Calculated properties

The reaction Si-N + CH3OH → Si-OCH3 + H-N of one molecule with one Si-N bond in a-SiCN:H (39 at.% H, Si$_{36}$N$_{22}$C$_{28}$H$_{54}$) (at one 1.72 Å bond picked as typical, with the attacked Si bonded to 2 N and 2 C, and the leaving N to 3 Si at angles of 113° and 121° to the bond, with the molecule beside it, before it reacts) was studied in r²SCAN+rVV10 (remark: the glass is a bond-switching model), where its Bader effective charge of the Si being attacked equals 2.95 e, its Bader charge of the leaving nitrogen equals -2.33 e, its q$_{Bader}$(O of the molecule) equals -1.18 e and its AIM charge on the hydrogen atom being transferred equals 0.60 e.
Within r²SCAN+rVV10, the reaction Si-CH3 + H2O → Si-OH + CH4 of one molecule with one Si-CH3 bond in p-OSG (SiCOH) with 2 CH3 per 3 Si (cell composition Si$_{27}$C$_{18}$O$_{45}$H$_{54}$) (at one 1.84 Å bond picked as typical, with the attacked Si bonded to 3 O and 1 C, and the leaving C to 3 H and 1 Si at angles of 111°, 111° and 111° to the bond, before the molecule comes) (remark: the glass is a bond-switching model) is found to have a Bader effective charge of the Si being attacked of 3.15 e and a Bader charge of the leaving carbon of -0.76 e.
The reaction Si-N + NH3 → Si-NH2 + H-N of one molecule with one Si-N bond in SiN:H (amorphous, H content 20 at.%, model Si$_{44}$N$_{62}$H$_{26}$) (at one 1.72 Å bond picked as typical, with the attacked Si bonded to 4 N, and the leaving N to 3 Si at angles of 123° and 147° to the bond, before the molecule comes) was studied in r²SCAN+rVV10 (remark: the glass is a bond-switching model), where its Bader effective charge of the Si being attacked equals 3.11 e and its Bader charge of the leaving nitrogen equals -2.32 e.
The reaction Si-CH3 + HF → Si-F + CH4 of one molecule with one Si-CH3 bond in non-crystalline SiC hydrogenated to 42 at.% H (cell formula Si$_{40}$C$_{44}$H$_{60}$) (at one 1.88 Å bond picked as typical, with the attacked Si bonded to 1 H and 3 C, and the leaving C to 3 H and 1 Si at angles of 109°, 111° and 115° to the bond, at the transition state) was studied in r²SCAN+rVV10 (remark: the glass is a bond-switching model), where its Bader effective charge of the Si being attacked equals 2.68 e, its Bader charge of the leaving carbon equals -0.40 e, its q$_{Bader}$(F of the molecule) equals -0.80 e and its AIM charge on the hydrogen atom being transferred equals 0.19 e.
The reaction Si-O + H2S → Si-SH + H-O of one molecule with one Si-O bond in amorphous SiO2 (at one 1.64 Å bond picked for a low transition state, with the attacked Si bonded to 4 O, and the leaving O to 2 Si at an angle of 128° to the bond, with the molecule beside it, before it reacts) was studied in r²SCAN+rVV10 (remark: a learned potential made the glass), where its Bader effective charge of the Si being attacked equals 3.26 e, its Bader charge of the leaving oxygen equals -1.63 e, its q$_{Bader}$(S of the molecule) equals 0.05 e and its AIM charge on the hydrogen atom being transferred equals -0.02 e.
Within r²SCAN+rVV10, the reaction Si-O + HF → Si-F + H-O of one molecule with one Si-O bond in OSG network (SiCOH) of composition Si$_{32}$C$_{16}$O$_{48}$H$_{32}$ whose bridging units are 25% CH$_2$ (at one 1.62 Å bond picked as typical, with the attacked Si bonded to 4 O, and the leaving O to 2 Si at an angle of 144° to the bond, with the molecule beside it, before it reacts) (remark: the glass is a bond-switching model) is found to have a Bader effective charge of the Si being attacked of 3.26 e, a Bader charge of the leaving oxygen of -1.63 e, a q$_{Bader}$(F of the molecule) of -0.80 e and an AIM charge on the hydrogen atom being transferred of 0.75 e.
The reaction Si-N + H2O → Si-OH + H-N of one molecule with one Si-N bond in Si$_4$O$_5$N$_2$ in the amorphous state (at one 1.73 Å bond picked as typical, with the attacked Si bonded to 2 O and 2 N, and the leaving N to 3 Si at angles of 131° and 131° to the bond, at the transition state) was studied in r²SCAN+rVV10 (remark: a learned potential made the glass; the attacked bond doesn't fully break; a higher saddle may lie on the way), where its Bader effective charge of the Si being attacked equals 3.21 e, its Bader charge of the leaving nitrogen equals -2.09 e, its q$_{Bader}$(O of the molecule) equals -1.39 e and its AIM charge on the hydrogen atom being transferred equals 0.50 e.